DFT results

Formula	Space group	System	Theory	Remark	Result	experimental value
gas-phase reaction B(OtBu)3 + HF → BF(OtBu)2 + tBuOH	-	-	transition-state theory on ωB97M-V//PBE0-D3(BJ)	not checked against measurements; the barrier from the reactants' complex may be much higher	base-10 logarithm of the per-molecule reaction rate in s⁻¹ at 200 °C and p(co-reactant) = 100 Pa -4.3; base-10 logarithm of the per-molecule reaction rate in s⁻¹ at 300 °C and p(co-reactant) = 100 Pa -3.1; base-10 logarithm of the per-molecule reaction rate in s⁻¹ at 400 °C and p(co-reactant) = 100 Pa -2.2	-
Nb(CH3O)2(a) → Nb(CH3O)(a) + CH3O(a) at the Si-terminated NbSi2(10-12) surface	-	-	RPBE//rev-vdW-DF2	this method puts whole depositions too far uphill	reaction energy with each species adsorbed separately -0.33 eV	-
H adsorbed on clean Ir(111), coverage 5.2 nm⁻²	-	reaction H(g) → H(surface), 0.76 nm² supercell	r²SCAN+rVV10	this method missed its lab check	cumulative average reaction energy up to this coverage, starting from zero -2.94 eV	-
amorphous In2O3 (a-In2O3)	-	O atom (bonded to 4 In; to 3 In without the defect; 3.46 Å from the defect) at an O vacancy (charge +2; the missing O was bonded to 4 In; nearest metals In at 2.1 Å, In at 2.2 Å, In at 2.3 Å, In at 2.7 Å and In at 3.5 Å)	LAK on r²SCAN geometries	such values missed their lab check; a learned potential made the glass; the structure isn't a minimum in HSE06; includes a lasting rearrangement of the glass; the sign means little, as η is near 1	¹⁷O C_Q -2.06 MHz	-
bare W(110)	-	N atom (bonded to 3 C, and to W of the surface; one of 2 alike) of intact adsorbed 1,3-dimethylimidazol-2-ylidene, coverage 0.88 per nm²	r²SCAN on r²SCAN+rVV10 geometries	-	N Bader charge (ground state) -1.23 e; final-state partial charge on N from Bader analysis, including the charge of the core hole -1.21 e; core-hole-induced increase in the adsorbate's Bader electron count (overestimates CT) 0.75	-
w-AlN	-	phosphorus-for-nitrogen substitution, ground-state structure at each charge state q	HSE06 hybrid DFT	not checked against measurements	lowest eigenvalue of the elastic dipole tensor in charge state 0 (positive for lattice expansion) 19.6 eV; intermediate eigenvalue of the elastic dipole tensor in charge state 0 (positive for lattice expansion) 20.5 eV; highest principal component of the elastic dipole tensor, P_max (charge state 0, positive for expansion of the host) 20.5 eV	-
wurtzite AlN with 33.3% In on the cation sublattice	-	(0001) growth plane, +2% biaxial strain, one quasi-random Al32In16N48 simulation cell, free of domain walls	r²SCAN+rVV10	not checked against measurements	C11 299 GPa; C12 106 GPa; C13 100 GPa; C33 287 GPa; C44 94 GPa	-
N_S + V_S pair on opposite faces of a free-standing 2H-MoS2 monolayer	-	-	r²SCAN+rVV10	not checked against measurements	formation energy in the neutral charge state with gas-phase N2 and α-S as references 3.96 eV	-
Ag	Fm-3m	O_i migration, rate-limiting transition state for 3D diffusion, O adjacent to 4 Ag	r2SCAN meta-GGA	-	Bader charge on O -0.99 e; V_Bader(O) 10.5 Å³	-
one B atom filling a single Co vacancy 0.2 Å beneath the Al/Co-terminated (110) facet of CoAl	-	-	rev-vdW-DF2	-	height of B relative to the top atomic plane of the clean surface -0.37 Å; off-site relaxation distance of boron 0.53 Å; B–Co NN distance 2.06 Å; B–Al NN distance 2.16 Å; B Bader charge -1.37 e; maximum host-atom displacement 0.28 Å	-
the gas-phase dissociation SnFCl2⁺ → SnCl2⁺ + F	-	-	ωB97M-V//ωB97X-D3(BJ)	not checked against measurements	energy change on dissociation at 0 K 3.77 eV	-
perovskite SrTiO3 with 1 Zr for Ti in 4 formula units	-	(001) film clamped to the lattice of SrVO3, space group P4	r²SCAN+rVV10	not checked against measurements; for one orientation of the dopants	CN_eff(Zr) 5.9; maximum deviation of zirconium from its ideal crystallographic position 0.05 Å; average Ti–ligand bond length 1.922 Å; minimum first-shell bond length R_min of Ti 1.840 Å; CN_eff(Ti) 5.6; maximum deviation of titanium from its ideal crystallographic position 0.19 Å	-
NiAl	Pm-3m	P = 8 GPa, hydrostatic and constant	r2SCAN meta-GGA	-	a 2.821 Å	NiAl (β, CsCl type, Pm-3m) at ambient pressure: a = 2.89 Å (298 K)
neutral W atom interacting with a neutral Pb atom in vacuum	-	lowest electronic state found, classical scattering, repulsive part of the potential, vs. center-of-mass energy	scalar-relativistic ωB97M-V	not checked against measurements	σ_m at 100 eV 6.01 Å²; σ_m at 300 eV 3.92 Å²; σ_m at 1000 eV 2.30 Å²; σ_m at 3000 eV 1.34 Å²	-
dehydrated amorphous SiO2 surface exposing strained silicon atoms and bearing 1.4 free OH groups per square nanometer	-	surface Si atom (bonded to 4 O, and to N of the adsorbate; 1.5 Å below the adsorbate-free surface's top heavy atom) beside intact adsorbed aniline, at a coverage of 0.69/nm²	r²SCAN on r²SCAN+rVV10 geometries	one small patch, and a learned potential made the glass; the surface is metastable, as it has a lower form	Si Bader charge (ground state) 3.21 e; final-state partial charge on Si from Bader analysis, including the charge of the core hole 3.27 e	-
H interstitial in amorphous In-Ga-Zn-O (In:Ga:Zn = 1:1:4)	-	averaged over O sites with 1 Ga + 2 Zn neighbours	r2SCAN meta-GGA	a learned potential made the glass; not checked against measurements	energy offset from the mean O site, q = +1 -0.19 eV	-